We ran PET-OMat-S (machine-learned potential) on a substitutional bismuth impurity at the titanium site (Bi_Ti) in La2 O6 Pb1 Ti1 in R-3 (on 1 of 4 sublattice sites) and found that its substitutional energy is 7.09 eV.
When a neutral Se vacancy in a sheet of HfSSe (36-atom cell) is calculated with PW91 (remark: doubtful), the total spin magnetic moment of the cell is 0.000 μ_B.
We ran PET-OMat-S (machine-learned potential) on Al2 As8 Ga1 In5 in Pm and found that its Voigt–Reuss–Hill shear modulus is 29.01 GPa, its Young's modulus (Voigt–Reuss–Hill average) is 73.69 GPa, its largest normal-mode wavenumber at the simulation cell's Brillouin-zone center is 327.6 cm^-1 and its ΔH_mix relative to Ga3AlAs4 (Pm) and In3AlAs4 (Pm) is 2.115 meV per atom.
We ran DFT-r2SCAN on a sheet of Cd1 H4 O4 Zn1 in P2/m (1-layer) and found that its electron affinity χ is 1.46 eV.
When the (11-20) face of Pt1 S1 Te1 in P3m1 (film thickness 3.8 Å) is calculated with PBE+rVV10L, the electron affinity χ is 3.90 eV.
We ran DFT-PBE on Ag1 As2 Cu1 S2 in Pmn21 and found that its formation energy is -0.12 eV atom⁻¹.
We ran GFN1-xTB (tight binding) on SiC3 in Fmm2 (remark: doubtful) and found that its electron band mass is 0.78 mₑ.
We ran PBE+D3(BJ) on In3Se2S in Cm and found that its volume is 28.0 Å³ per atom.
We ran DFT-PBEsol on the (001) face of Ba2 Cu1 O3 in Immm (film thickness 19.4 Å) and found that its surface energy σ is 0.43 J m⁻².
We ran DFT-r2SCAN on Fe1 Se1 Te1 in Pmn21 and found that its electron band mass is 1.42 mₑ.
We ran EAM (force field) on FeCo2Ni in I-4m2 and found that its elastic constant C44 is 106.6 GPa, its Hill-averaged Poisson ratio is 0.342, its longitudinal wave speed c_L in a polycrystal is 5.242 km/s, its isotropic aggregate V_S is 2.567 km/s and its Debye temperature from elastic constants is 383.7 K.
When the (10-11) surface of LiFe6Ge4 in R-3m (8.4 Å film) is calculated with DFT-PBEsol (remark: not the ground state), the work function is 3.75 eV.
We ran r2SCAN+D4 on Cu2 O3 Sr1 in Pmmn and found that its density of states N(E) averaged over approximately E_F ± 0.4 eV is 0.291 states/eV per atom.
When the (110) surface of rock-salt CrN in Fm-3m (7.2 Å film) is calculated with DFT-PBE (remark: not the ground state; doubtful: it includes the strain energy of another functional's geometry), the surface energy σ is 1.26 J m⁻².
When the (100) surface of Ta2AsP in Imm2 (6.7 Å film) is calculated with PET-MAD-S 1.6 (machine-learned potential), the surface energy σ is 2.54 J m⁻².
When the (11-20) face of Mo1 N2 Ti1 in P-6m2 (film thickness 8.5 Å) is calculated with PET-OMAD-S (machine-learned potential), the surface energy σ is 2.78 J m⁻².